Relaxed structures from a DFT study of these cases:
- tricarbonyl(trimethylenemethane)ruthenium adsorbed on a full inhibitor layer of acetic acid (bound by AcOH → C2H3O2* + ½ H2; 7.2 per nm²) on bare Pt(111)
- the reaction [C2H3O2]* + Ru(tmm)(CO)3 → [C2H3O2]Ru(tmm)(CO)2* + CO (Ru(tmm)(CO)3 = tricarbonyl(trimethylenemethane)ruthenium) at a full inhibitor layer of acetic acid (bound by AcOH → C2H3O2* + ½ H2; 7.2 per nm²) on bare Pt(111)
- the reaction Ru(tmm)(CO)3 → Ru(tmm)(CO)2* + CO* (Ru(tmm)(CO)3 = tricarbonyl(trimethylenemethane)ruthenium) at a full inhibitor layer of acetic acid (bound by AcOH → C2H3O2* + ½ H2; 7.2 per nm²) on bare Pt(111)
- the reaction Ru(tmm)(CO)3 → C7H5O3Ru* + H* (by C-H scission; Ru(tmm)(CO)3 = tricarbonyl(trimethylenemethane)ruthenium) at a full inhibitor layer of acetic acid (bound by AcOH → C2H3O2* + ½ H2; 7.2 per nm²) on bare Pt(111)
- tricarbonyl(trimethylenemethane)ruthenium adsorbed on a full inhibitor layer of acetic acid (bound by AcOH → C2H3O2* + ½ H2; 7.2 per nm²), less one molecule per cell, on bare Pt(111)
- the reaction [C2H3O2]* + Ru(tmm)(CO)3 → [C2H3O2]Ru(tmm)(CO)2* + CO (Ru(tmm)(CO)3 = tricarbonyl(trimethylenemethane)ruthenium) at a full inhibitor layer of acetic acid (bound by AcOH → C2H3O2* + ½ H2; 7.2 per nm²), less one molecule per cell, on bare Pt(111)
- the reaction Ru(tmm)(CO)3 → C7H5O3Ru* + H* (by C-H scission; Ru(tmm)(CO)3 = tricarbonyl(trimethylenemethane)ruthenium) at a full inhibitor layer of acetic acid (bound by AcOH → C2H3O2* + ½ H2; 7.2 per nm²), less one molecule per cell, on bare Pt(111)
- the reaction Ru(tmm)(CO)3 → Ru(tmm)(CO)2* + CO* (Ru(tmm)(CO)3 = tricarbonyl(trimethylenemethane)ruthenium) at a full inhibitor layer of acetic acid (bound by AcOH → C2H3O2* + ½ H2; 7.2 per nm²), less one molecule per cell, on bare Pt(111)

They can include metastable forms and reference structures, such as a clean host or a free molecule. Learned potentials proposed many of the starting structures, and made any amorphous part.

A slab (C22H33O22Pt100), relaxed in r2SCAN+rVV10 with the first 50 atoms held:
177
Lattice="13.878 0 0 -6.939 12.0187 0 0 0 25" pbc="T T F"
Pt 0 1.602 6
Pt 2.776 1.602 6
Pt 5.551 1.602 6
Pt 8.327 1.602 6
Pt 11.102 1.602 6
Pt -1.388 4.006 6
Pt 1.388 4.006 6
Pt 4.163 4.006 6
Pt 6.939 4.006 6
Pt 9.715 4.006 6
Pt -2.776 6.41 6
Pt 0 6.41 6
Pt 2.776 6.41 6
Pt 5.551 6.41 6
Pt 8.327 6.41 6
Pt -4.163 8.814 6
Pt -1.388 8.814 6
Pt 1.388 8.814 6
Pt 4.163 8.814 6
Pt 6.939 8.814 6
Pt -5.551 11.217 6
Pt -2.776 11.217 6
Pt 0 11.217 6
Pt 2.776 11.217 6
Pt 5.551 11.217 6
Pt 1.388 0.801 8.266
Pt 4.163 0.801 8.266
Pt 6.939 0.801 8.266
Pt 9.715 0.801 8.266
Pt 12.49 0.801 8.266
Pt 0 3.205 8.266
Pt 2.776 3.205 8.266
Pt 5.551 3.205 8.266
Pt 8.327 3.205 8.266
Pt 11.102 3.205 8.266
Pt -1.388 5.609 8.266
Pt 1.388 5.609 8.266
Pt 4.163 5.609 8.266
Pt 6.939 5.609 8.266
Pt 9.715 5.609 8.266
Pt -2.776 8.012 8.266
Pt 0 8.012 8.266
Pt 2.776 8.012 8.266
Pt 5.551 8.012 8.266
Pt 8.327 8.012 8.266
Pt -4.163 10.416 8.266
Pt -1.388 10.416 8.266
Pt 1.388 10.416 8.266
Pt 4.163 10.416 8.266
Pt 6.939 10.416 8.266
Pt 5.555 0.01 10.54
Pt 1.428 2.405 10.487
Pt 4.167 2.442 10.521
Pt 12.474 2.406 10.465
Pt -0.048 4.811 10.509
Pt 2.778 4.843 10.525
Pt 5.568 4.806 10.53
Pt 8.313 4.814 10.523
Pt -1.415 7.241 10.514
Pt 1.338 7.197 10.514
Pt 6.909 7.202 10.513
Pt 9.717 7.179 10.506
Pt -2.771 9.635 10.468
Pt 2.761 9.598 10.513
Pt 8.297 9.621 10.485
Pt -6.935 12.016 10.472
Pt -4.15 12.015 10.545
Pt 1.416 11.996 10.521
Pt 6.922 2.387 10.557
Pt 9.685 2.385 10.555
Pt 11.076 4.783 10.562
Pt 4.138 7.231 10.563
Pt 0.008 9.626 10.566
Pt 5.544 9.607 10.558
Pt 4.183 12.016 10.551
Pt 0.006 1.635 12.69
Pt 1.313 4.004 12.746
Pt -4.198 8.826 12.676
Pt 5.472 1.627 12.819
Pt 8.273 1.561 12.82
Pt 11.091 1.584 12.808
Pt 2.728 1.668 12.81
Pt -1.447 3.94 12.811
Pt 6.896 4.017 12.82
Pt 9.64 3.987 12.81
Pt 4.092 4.08 12.813
Pt -2.852 6.409 12.809
Pt -0.129 6.36 12.804
Pt 2.635 6.419 12.812
Pt 5.473 6.426 12.815
Pt 8.287 6.444 12.796
Pt -1.454 8.823 12.794
Pt 1.316 8.807 12.819
Pt 4.133 8.826 12.828
Pt 6.915 8.811 12.8
Pt -5.552 11.243 12.777
Pt -2.825 11.21 12.806
Pt -0.026 11.22 12.815
Pt 2.791 11.198 12.801
Pt 5.606 11.258 12.812
O 8.194 1.326 14.898
O 5.212 1.641 14.898
O 2.941 1.685 14.887
O 11.22 1.721 14.884
O -1.443 3.636 14.923
O 7.168 4.01 14.915
O 9.437 4.004 14.877
O 4.19 4.317 14.902
O -0.393 6.308 14.898
O 5.345 6.269 14.898
O -2.661 6.354 14.88
O 2.456 6.594 14.899
O 8.269 6.703 14.895
O 1.356 8.577 14.901
O 7.117 8.653 14.887
O -1.63 8.995 14.886
O 4.156 9.094 14.908
O -2.791 10.941 14.896
O 3.013 11.052 14.879
O -5.672 11.293 14.852
O 0.115 11.385 14.892
O 5.944 11.389 14.92
C 7.644 0.333 15.446
C 4.073 1.689 15.441
C 8.31 4.011 15.446
C -1.532 6.304 15.439
C 1.857 7.558 15.449
C 7.709 7.689 15.443
C -2.263 9.934 15.438
C 3.647 10.119 15.441
C 7.093 11.37 15.438
C 11.824 2.668 15.454
C 4.732 5.315 15.45
C 7.684 0.312 16.949
C 4.067 1.737 16.945
C 8.37 3.995 16.949
C -1.541 6.238 16.942
C 1.762 7.487 16.949
C 7.773 7.758 16.946
C -2.427 9.807 16.931
C 3.791 10.253 16.932
C 7.155 11.459 16.941
C 11.824 2.639 16.96
C 4.637 5.362 16.95
H -2.907 8.851 17.147
H 4.188 11.244 17.147
H 1.399 6.5 17.234
H 8.393 8.611 17.23
H 13.464 0.259 17.287
H 8.683 0.586 17.287
H 4.189 0.719 17.321
H 6.972 1.05 17.324
H 11.347 1.731 17.324
H 3.126 2.144 17.305
H 4.906 2.335 17.296
H -1.029 2.706 17.328
H 8.657 2.991 17.264
H 11.279 3.51 17.323
H 9.138 4.691 17.285
H 3.631 5.077 17.256
H -0.909 5.411 17.266
H -2.557 6.109 17.311
H 4.882 6.358 17.315
H -1.122 7.164 17.336
H 6.77 7.927 17.338
H 1.096 8.261 17.325
H 4.455 9.486 17.325
H -3.031 10.619 17.327
H 0.475 11.345 17.322
H -5.696 11.609 17.266
H 7.408 4.252 17.384
H 5.339 4.642 17.37
H 8.193 6.845 17.361
H 2.757 7.62 17.374
H -1.443 9.801 17.403
H 2.808 10.168 17.399
H 6.764 10.533 17.363

A slab (C29H39O25Pt100Ru), relaxed in r2SCAN+rVV10 with the first 50 atoms held:
194
Lattice="13.878 0 0 -6.939 12.0187 0 0 0 30" pbc="T T F"
Pt 0 1.602 6
Pt 2.776 1.602 6
Pt 5.551 1.602 6
Pt 8.327 1.602 6
Pt 11.102 1.602 6
Pt -1.388 4.006 6
Pt 1.388 4.006 6
Pt 4.163 4.006 6
Pt 6.939 4.006 6
Pt 9.715 4.006 6
Pt -2.776 6.41 6
Pt 0 6.41 6
Pt 2.776 6.41 6
Pt 5.551 6.41 6
Pt 8.327 6.41 6
Pt -4.163 8.814 6
Pt -1.388 8.814 6
Pt 1.388 8.814 6
Pt 4.163 8.814 6
Pt 6.939 8.814 6
Pt -5.551 11.217 6
Pt -2.776 11.217 6
Pt 0 11.217 6
Pt 2.776 11.217 6
Pt 5.551 11.217 6
Pt 1.388 0.801 8.266
Pt 4.163 0.801 8.266
Pt 6.939 0.801 8.266
Pt 9.715 0.801 8.266
Pt 12.49 0.801 8.266
Pt 0 3.205 8.266
Pt 2.776 3.205 8.266
Pt 5.551 3.205 8.266
Pt 8.327 3.205 8.266
Pt 11.102 3.205 8.266
Pt -1.388 5.609 8.266
Pt 1.388 5.609 8.266
Pt 4.163 5.609 8.266
Pt 6.939 5.609 8.266
Pt 9.715 5.609 8.266
Pt -2.776 8.012 8.266
Pt 0 8.012 8.266
Pt 2.776 8.012 8.266
Pt 5.551 8.012 8.266
Pt 8.327 8.012 8.266
Pt -4.163 10.416 8.266
Pt -1.388 10.416 8.266
Pt 1.388 10.416 8.266
Pt 4.163 10.416 8.266
Pt 6.939 10.416 8.266
Pt 5.555 0.002 10.522
Pt 11.137 0.001 10.517
Pt 0.01 0.057 10.489
Pt 4.158 2.441 10.522
Pt 6.939 2.392 10.519
Pt 9.71 2.394 10.524
Pt -1.374 2.466 10.539
Pt 5.549 4.802 10.505
Pt 8.346 4.817 10.503
Pt -4.145 7.18 10.486
Pt -1.406 7.225 10.507
Pt 1.318 7.18 10.522
Pt 4.109 7.204 10.548
Pt 6.907 7.201 10.493
Pt -2.778 9.634 10.467
Pt 2.756 9.584 10.509
Pt 5.544 9.607 10.548
Pt 8.288 9.646 10.478
Pt 1.432 11.996 10.51
Pt 2.774 0.011 10.575
Pt 1.437 2.432 10.554
Pt -2.749 4.762 10.589
Pt -0.047 4.786 10.578
Pt 2.709 4.818 10.594
Pt 0.004 9.622 10.561
Pt 0.004 1.618 12.727
Pt 5.533 1.607 12.739
Pt 6.927 4 12.74
Pt 8.31 6.419 12.733
Pt -4.215 8.848 12.657
Pt 8.405 1.589 12.781
Pt 11.179 1.666 12.774
Pt 9.778 3.975 12.781
Pt 4.111 4.088 12.811
Pt -0.187 6.308 12.793
Pt -2.848 6.378 12.756
Pt 2.582 6.365 12.821
Pt 5.485 6.42 12.759
Pt -1.457 8.806 12.777
Pt 1.339 8.812 12.807
Pt 4.135 8.81 12.806
Pt 6.906 8.801 12.774
Pt -5.533 11.244 12.824
Pt -2.801 11.219 12.8
Pt 0.015 11.232 12.793
Pt 2.827 11.21 12.777
Pt 5.591 11.274 12.772
Pt 2.751 1.698 12.878
Pt 1.17 3.974 13.015
O 5.437 1.696 14.771
C 0.577 3.537 14.832
O 7.198 4.032 14.8
O 9.472 4.005 14.827
O -2.715 6.319 14.812
O 5.389 6.337 14.823
O 8.353 6.653 14.801
O 3.009 11.046 14.847
O 5.836 11.283 14.843
O 8.275 1.35 14.853
O 4.256 4.379 14.898
O -0.459 6.279 14.874
O 2.437 6.589 14.882
O 1.306 8.551 14.888
O 7.169 8.575 14.859
O -1.625 9.022 14.871
O 4.103 9.059 14.895
O -2.702 11.015 14.867
O -5.779 11.17 14.914
O 0.177 11.417 14.859
O 3.182 1.759 14.962
Pt -0.98 2.365 14.951
C 7.72 0.364 15.407
C 4.353 1.845 15.41
C 8.332 4.079 15.355
C 4.775 5.405 15.414
C -1.603 6.344 15.407
C 1.8 7.527 15.437
C 7.847 7.652 15.381
C -2.147 10.028 15.424
C 3.573 10.076 15.424
C 6.951 11.12 15.427
O 1.151 3.875 15.864
O 11.361 2.304 16.42
C 8.293 4.24 16.845
C 7.783 0.348 16.907
C 4.586 2.185 16.857
H 5.5 2.772 16.909
C 4.652 5.561 16.903
C -1.65 6.498 16.896
C 1.641 7.396 16.925
C 8.124 7.752 16.858
H 6.359 9.805 16.927
C -2.129 10.047 16.928
C 3.559 10.151 16.926
C 6.815 10.793 16.883
H 7.534 4.974 17.106
H 1.294 6.387 17.144
H -1.361 7.522 17.124
H 8.565 8.726 17.066
H 8.813 0.534 17.209
H 9.265 4.553 17.215
H 3.645 5.282 17.205
H 4.86 6.594 17.179
H 8.805 6.964 17.163
H 3.903 11.138 17.234
H 7.153 1.149 17.295
C 1.782 1.231 17.306
H 3.747 2.75 17.252
H 8.021 3.285 17.296
H -2.657 6.312 17.263
H 0.938 8.134 17.304
H -2.871 9.336 17.3
H -1.148 9.732 17.281
H 2.53 10.031 17.263
H -2.38 11.035 17.299
H 0.496 11.415 17.301
H 6.131 11.497 17.346
H 4.709 1.274 17.442
Ru 0.438 2.466 17.368
H 5.356 4.902 17.411
H -0.955 5.813 17.37
H 2.609 7.534 17.406
H 7.193 7.681 17.422
H 4.181 9.376 17.367
H -6.109 10.789 17.395
O 2.506 0.344 17.452
C 11.54 2.929 17.503
O -1.332 3.659 17.746
H 2.327 4.047 18.234
H 9.648 2.24 18.286
C 10.558 2.724 18.623
C -0.189 1.392 18.697
C 1.417 3.741 18.751
H 0.706 4.569 18.779
H 10.334 3.672 19.111
H 11.048 2.09 19.366
O 13.322 0.731 19.571
H 3.65 2.452 19.618
C 1.7 3.227 20.114
C 2.898 2.583 20.385
H -0.193 3.881 20.906
C 0.746 3.383 21.11
H 3.105 2.188 21.371
H 0.911 2.991 22.105

A slab (C29H39O25Pt100Ru), relaxed in r2SCAN+rVV10 with the first 50 atoms held:
194
Lattice="13.878 0 0 -6.939 12.0187 0 0 0 30" pbc="T T F"
Pt 0 1.602 6
Pt 2.776 1.602 6
Pt 5.551 1.602 6
Pt 8.327 1.602 6
Pt 11.102 1.602 6
Pt -1.388 4.006 6
Pt 1.388 4.006 6
Pt 4.163 4.006 6
Pt 6.939 4.006 6
Pt 9.715 4.006 6
Pt -2.776 6.41 6
Pt 0 6.41 6
Pt 2.776 6.41 6
Pt 5.551 6.41 6
Pt 8.327 6.41 6
Pt -4.163 8.814 6
Pt -1.388 8.814 6
Pt 1.388 8.814 6
Pt 4.163 8.814 6
Pt 6.939 8.814 6
Pt -5.551 11.217 6
Pt -2.776 11.217 6
Pt 0 11.217 6
Pt 2.776 11.217 6
Pt 5.551 11.217 6
Pt 1.388 0.801 8.266
Pt 4.163 0.801 8.266
Pt 6.939 0.801 8.266
Pt 9.715 0.801 8.266
Pt 12.49 0.801 8.266
Pt 0 3.205 8.266
Pt 2.776 3.205 8.266
Pt 5.551 3.205 8.266
Pt 8.327 3.205 8.266
Pt 11.102 3.205 8.266
Pt -1.388 5.609 8.266
Pt 1.388 5.609 8.266
Pt 4.163 5.609 8.266
Pt 6.939 5.609 8.266
Pt 9.715 5.609 8.266
Pt -2.776 8.012 8.266
Pt 0 8.012 8.266
Pt 2.776 8.012 8.266
Pt 5.551 8.012 8.266
Pt 8.327 8.012 8.266
Pt -4.163 10.416 8.266
Pt -1.388 10.416 8.266
Pt 1.388 10.416 8.266
Pt 4.163 10.416 8.266
Pt 6.939 10.416 8.266
Pt 5.56 0.007 10.521
Pt 11.142 0.007 10.523
Pt 0.011 0.054 10.478
Pt 1.436 2.438 10.549
Pt 4.162 2.449 10.522
Pt 6.941 2.397 10.523
Pt 9.707 2.399 10.532
Pt -1.386 2.468 10.536
Pt 5.554 4.809 10.507
Pt 8.349 4.82 10.51
Pt -4.145 7.181 10.491
Pt -1.406 7.229 10.506
Pt 1.32 7.189 10.522
Pt 6.911 7.203 10.5
Pt -2.776 9.637 10.465
Pt 2.763 9.594 10.511
Pt 8.292 9.644 10.476
Pt 1.437 12.003 10.512
Pt 2.779 0.017 10.558
Pt -2.753 4.767 10.599
Pt -0.05 4.79 10.579
Pt 2.714 4.828 10.59
Pt 4.116 7.213 10.55
Pt 0.008 9.628 10.558
Pt 5.549 9.612 10.551
Pt -0.005 1.631 12.695
Pt 5.537 1.623 12.743
Pt 6.93 4.019 12.746
Pt 8.326 6.43 12.748
Pt -4.205 8.853 12.659
Pt 8.404 1.607 12.79
Pt 11.169 1.689 12.794
Pt 9.786 3.998 12.805
Pt 4.126 4.098 12.808
Pt -0.157 6.343 12.786
Pt -2.829 6.387 12.764
Pt 2.62 6.422 12.821
Pt 5.497 6.44 12.771
Pt -1.448 8.825 12.779
Pt 1.352 8.846 12.801
Pt 4.159 8.85 12.815
Pt 6.927 8.815 12.78
Pt -2.793 11.233 12.785
Pt 2.832 11.237 12.783
Pt -5.526 11.257 12.799
Pt 0.015 11.253 12.793
Pt 5.597 11.301 12.781
Pt 2.753 1.695 12.869
Pt 1.251 4.01 12.977
O 5.408 1.7 14.776
Pt -0.933 2.66 14.805
C 0.718 3.672 14.812
O 7.181 4.018 14.803
O -2.696 6.344 14.821
O 5.372 6.336 14.842
O 8.32 6.639 14.821
O -2.731 11.032 14.848
O 3.027 11.085 14.846
O 8.254 1.355 14.857
O 9.456 3.987 14.853
O 4.236 4.38 14.889
O -0.439 6.311 14.875
O 2.45 6.641 14.888
O 1.319 8.604 14.875
O 7.158 8.577 14.867
O -1.65 9.042 14.88
O 4.125 9.101 14.905
O -5.724 11.203 14.878
O 5.889 11.298 14.855
O 0.171 11.415 14.855
O 3.149 1.735 14.96
C 7.709 0.363 15.41
C 4.319 1.836 15.41
C 8.309 4.013 15.374
C 4.744 5.405 15.418
C -1.582 6.389 15.409
C 1.82 7.589 15.434
C 7.765 7.612 15.4
C -2.206 10.037 15.42
C 3.61 10.129 15.429
C 7.013 11.149 15.415
O 1.261 3.94 15.879
O -1.531 3.568 16.686
O 10.734 2.02 16.844
C 7.766 0.336 16.91
C 4.531 2.178 16.857
H 5.464 2.732 16.932
C 8.27 4.02 16.871
C 4.58 5.553 16.905
C -1.622 6.581 16.895
C 1.668 7.494 16.926
C 7.873 7.62 16.902
H 6.479 9.849 16.947
C -2.284 10.041 16.922
C 3.645 10.244 16.927
C 6.944 10.829 16.874
H -1.198 7.558 17.116
H 8.754 0.664 17.233
H 3.701 2.779 17.218
H 8.49 3.01 17.216
H 7.295 4.338 17.23
H 9.045 4.682 17.245
H 3.593 5.194 17.192
H -2.652 6.541 17.246
H 1.271 6.509 17.169
H 4.704 6.598 17.181
H 8.369 6.719 17.249
H 8.44 8.496 17.215
H -2.91 9.208 17.246
H 3.983 11.246 17.194
H 7.02 1.033 17.296
Ru 0.296 2.586 17.299
C 11.312 2.982 17.298
H 6.878 7.689 17.342
H 1.005 8.274 17.293
H -1.287 9.893 17.337
H 2.629 10.124 17.305
H -5.95 10.815 17.329
H -2.714 10.973 17.278
H 0.601 11.357 17.279
H 5.33 4.958 17.427
H -1.025 5.815 17.383
H 2.645 7.594 17.398
H 4.288 9.486 17.366
H 6.293 11.536 17.376
H 4.599 1.273 17.458
C 1.668 1.427 17.621
O 2.393 0.585 17.935
H 1.69 4.53 18.237
C -0.551 1.557 18.544
H 10.806 4.685 18.513
C 10.975 3.615 18.629
C 0.932 3.961 18.778
H 0.044 4.583 18.929
H 10.102 3.137 19.064
H 11.821 3.503 19.307
O 12.826 0.918 19.365
H 3.502 3.375 19.39
C 1.457 3.453 20.074
C 2.814 3.197 20.206
H 3.218 2.809 21.132
C 0.592 3.248 21.137
H -0.465 3.466 21.055
H 0.952 2.858 22.08

A slab (C22H33O22Pt100), relaxed in r2SCAN+rVV10 with the first 50 atoms held:
177
Lattice="13.878 0 0 -6.939 12.0187 0 0 0 25" pbc="T T F"
Pt 0 1.602 6
Pt 2.776 1.602 6
Pt 5.551 1.602 6
Pt 8.327 1.602 6
Pt 11.102 1.602 6
Pt -1.388 4.006 6
Pt 1.388 4.006 6
Pt 4.163 4.006 6
Pt 6.939 4.006 6
Pt 9.715 4.006 6
Pt -2.776 6.41 6
Pt 0 6.41 6
Pt 2.776 6.41 6
Pt 5.551 6.41 6
Pt 8.327 6.41 6
Pt -4.163 8.814 6
Pt -1.388 8.814 6
Pt 1.388 8.814 6
Pt 4.163 8.814 6
Pt 6.939 8.814 6
Pt -5.551 11.217 6
Pt -2.776 11.217 6
Pt 0 11.217 6
Pt 2.776 11.217 6
Pt 5.551 11.217 6
Pt 1.388 0.801 8.266
Pt 4.163 0.801 8.266
Pt 6.939 0.801 8.266
Pt 9.715 0.801 8.266
Pt 12.49 0.801 8.266
Pt 0 3.205 8.266
Pt 2.776 3.205 8.266
Pt 5.551 3.205 8.266
Pt 8.327 3.205 8.266
Pt 11.102 3.205 8.266
Pt -1.388 5.609 8.266
Pt 1.388 5.609 8.266
Pt 4.163 5.609 8.266
Pt 6.939 5.609 8.266
Pt 9.715 5.609 8.266
Pt -2.776 8.012 8.266
Pt 0 8.012 8.266
Pt 2.776 8.012 8.266
Pt 5.551 8.012 8.266
Pt 8.327 8.012 8.266
Pt -4.163 10.416 8.266
Pt -1.388 10.416 8.266
Pt 1.388 10.416 8.266
Pt 4.163 10.416 8.266
Pt 6.939 10.416 8.266
Pt 0.005 0 10.474
Pt 2.789 -0.001 10.546
Pt 5.555 0.012 10.541
Pt 1.43 2.408 10.49
Pt 4.169 2.442 10.521
Pt 12.476 2.408 10.465
Pt -0.049 4.814 10.51
Pt 2.778 4.841 10.523
Pt 5.571 4.806 10.532
Pt 8.314 4.816 10.521
Pt -1.416 7.243 10.513
Pt 1.336 7.196 10.516
Pt 6.905 7.203 10.512
Pt 9.714 7.185 10.506
Pt -2.771 9.637 10.469
Pt 2.757 9.6 10.513
Pt 8.295 9.624 10.483
Pt 1.415 11.998 10.523
Pt 11.121 0.001 10.551
Pt 6.926 2.388 10.557
Pt 9.687 2.386 10.555
Pt 11.075 4.788 10.559
Pt 4.134 7.23 10.562
Pt 0.005 9.627 10.565
Pt 5.54 9.61 10.556
Pt 0.006 1.645 12.696
Pt 1.312 4.015 12.748
Pt -4.199 8.838 12.676
Pt 5.469 1.636 12.821
Pt 8.269 1.57 12.821
Pt 11.089 1.593 12.807
Pt 2.727 1.681 12.813
Pt -1.447 3.949 12.808
Pt 6.893 4.029 12.822
Pt 9.638 3.999 12.809
Pt 4.089 4.092 12.814
Pt -2.851 6.42 12.804
Pt -0.128 6.371 12.808
Pt 2.636 6.432 12.814
Pt 5.474 6.435 12.813
Pt 8.288 6.457 12.792
Pt -1.453 8.834 12.794
Pt 1.319 8.817 12.819
Pt 4.135 8.835 12.825
Pt 6.916 8.822 12.798
Pt -2.829 11.22 12.808
Pt -0.031 11.232 12.815
Pt 2.791 11.208 12.802
Pt -5.552 11.258 12.778
Pt 5.606 11.266 12.813
O 8.198 1.324 14.899
O 5.215 1.644 14.899
O 2.944 1.689 14.89
O 11.232 1.717 14.884
O -1.449 3.643 14.918
O 7.175 4.004 14.919
O 9.443 4.002 14.873
O 4.193 4.319 14.904
O -0.405 6.309 14.904
O 5.345 6.273 14.895
O -2.673 6.362 14.874
O 2.45 6.591 14.9
O 8.259 6.697 14.891
O 1.352 8.575 14.902
O 7.115 8.652 14.887
O -1.633 8.997 14.885
O 4.152 9.091 14.905
O -2.789 10.946 14.899
O 3.013 11.051 14.879
O -5.674 11.294 14.854
O 0.116 11.384 14.892
O 5.942 11.383 14.922
C 7.646 0.332 15.447
C 4.075 1.693 15.443
C 8.318 3.998 15.446
C 4.737 5.317 15.449
C -1.547 6.309 15.439
C 1.847 7.553 15.45
C 7.696 7.681 15.441
C -2.264 9.937 15.439
C 3.642 10.114 15.44
C 7.091 11.361 15.441
C 11.838 2.664 15.451
C 7.687 0.307 16.95
C 4.072 1.74 16.947
C 8.391 3.955 16.948
C -1.568 6.245 16.943
C 1.737 7.472 16.948
C 7.744 7.733 16.945
C -2.424 9.808 16.932
C 3.776 10.238 16.933
C 7.152 11.427 16.944
C 11.874 2.622 16.956
C 4.659 5.362 16.951
H -2.905 8.853 17.147
H 8.733 2.961 17.239
H 1.369 6.484 17.221
H 8.398 8.555 17.245
H 4.173 11.226 17.16
H 13.439 0.202 17.306
H 8.69 0.567 17.287
H 4.221 0.726 17.323
H 6.986 1.053 17.328
H 11.427 1.701 17.325
H 3.122 2.124 17.31
H 4.896 2.36 17.296
H -0.97 2.71 17.292
H 11.323 3.478 17.344
H 9.125 4.684 17.292
H 3.676 5.026 17.275
H -0.943 5.416 17.274
H -2.588 6.122 17.302
H 4.862 6.369 17.31
H -1.148 7.169 17.339
H 6.745 7.941 17.328
H 1.069 8.245 17.323
H 4.435 9.466 17.325
H 6.788 10.482 17.346
H -3.026 10.621 17.33
H 0.468 11.342 17.32
H -5.703 11.599 17.271
H 7.422 4.152 17.399
H 5.407 4.68 17.358
H 8.12 6.799 17.356
H 2.728 7.6 17.386
H -1.44 9.801 17.402
H 2.789 10.151 17.39
